Computed values

Crystal  Symmetry  Case  Functional  Remark  Result  experimental value
Na2CdF4  Fd-3m, No. 227  -  r²SCAN+rVV10  -  D_calc 3.89 g/cm³; E_coh 3.72 eV atom⁻¹  -
Re2ZnAl  P4mm, No. 99  -  r²SCAN  -  D_calc 13.65 g/cm³; energy relative to the most stable decomposition products 104 meV/atom; E_coh 5.18 eV atom⁻¹; DOS(EF) 0.38 per eV per atom  -
YBiSc2(BO3)4  P-1, No. 2  -  r²SCAN  -  D_calc 4.63 g/cm³; energy relative to the most stable decomposition products 6 meV/atom; E_coh 6.64 eV atom⁻¹  -
diamond-cubic Ge  -  (211) slab  r²SCAN  -  surface energy γ 1.25 J m⁻²  Ge (Fd-3m): surface energy = 1.06 J/m² ({111} implied)
Co2Ga2GeAs  R3m  -  r²SCAN  -  D_calc 7.65 g/cm³; energy relative to the most stable decomposition products 160 meV/atom; E_coh 3.74 eV atom⁻¹; DOS(EF) 0.64 per eV per atom  -
Mo3O8  C2/m, No. 12  -  r²SCAN+U  -  shear modulus 13 GPa; Young's modulus 34 GPa  -
GdAg7Mn7InF48  P1, No. 1  -  r²SCAN+U  -  shear modulus 15 GPa; Young's modulus 39 GPa  -
Hf16Ti6IrAsO48  Cmmm  -  r²SCAN  -  volume 11.8 Å3/atom  -
HfTe  P-6m2, No. 187  -  r²SCAN  -  shear modulus 61 GPa; Young's modulus 154 GPa  -
Sr2Pd2Al  Fdd2, No. 43  -  r²SCAN  -  net magnetic moment μ 0.00 μ_B/atom  -
RbNaBa5Sc4Sn4  I4mm, No. 107  -  r²SCAN+rVV10  the magnetic order is undecided  net magnetic moment μ 0.00 μ_B/atom  -
MoIrPt7  Fmm2, No. 42  (001) slab  DFT-LDA  -  surface energy γ 2.32 J m⁻²  -
Ag2ZnSnTe2S2  Fmm2, No. 42  (011) slab  r²SCAN+rVV10  -  surface energy γ 0.41 J m⁻²  -
Mg7AlSbTe7  Pmm2, No. 25  carriers: holes  HSE06 with spin-orbit coupling where it matters, averaged at 300 K, over all directions  -  HSE06 mean hole effective mass mh* 0.77 m_e  -
MgZnBe2Se4  Pc  -  HSE  -  calculated Eg^dir 3.75 eV  -
Cr2HfO8  Cmcm, No. 63  -  r²SCAN+rVV10  -  calculated band gap Eg 1.09 eV  -
Pd3Pb3Bi4  Cmcm  (010) surface  r²SCAN  -  surface energy γ 0.50 J m⁻²  -
Sr2Al7Ge  P4/mmm, No. 123  -  r²SCAN  -  E_form -0.28 eV atom⁻¹  -
LiCdBeGaO4  Pc, No. 7  -  r²SCAN  -  volume 10.7 Å3/atom  -
Ho2PtGe6  Cmce, No. 64  -  r²SCAN  4f levels left out  calculated band gap Eg 0.00 eV  -
PbHf7Zr8O32  I-42m, No. 121  -  r²SCAN  -  E_form -3.55 eV atom⁻¹  -
ZnO  Cmmm, No. 65  (041) slab  r²SCAN  -  surface energy γ 0.78 J m⁻²  -
YMgScO4  Pnma, No. 62  Ar in an interstitial position (Ar_{i})  the study of a defect (r²SCAN, against HSE06's band edges)  -  defect formation energy for a midgap Fermi level, minimized over the allowed atomic chemical potentials 6.64 eV; midgap interstitial formation energy E_form relative to the elemental phase 6.64 eV  -
CsGe4Nb16Te16  P4/m, No. 83  -  r²SCAN+rVV10  -  shear modulus 13 GPa; Young's modulus 34 GPa  -